[r2SCAN+U] layered Li2MnO3: oxidation limit against Li = 3.75 V, reduction limit against Li = 1.61 V, capacity for Li of the first step of oxidation = 275 mAh/g, capacity for Li of the first step of reduction = 229 mAh/g